Simulation summary

r²SCAN+rVV10 predicts that Sc2(SeO3)3 (space group P6_3/m) has a density of 3.68 g/cm^3, a formation energy ΔEcp relative to the most competing phases of -16 meV/atom and a cohesive energy of 4.99 eV per atom.
r²SCAN+rVV10 predicts that the Ti2NbZn(001) surface (space group I4/mmm) has a surface energy per unit area of 2.2 J/m2.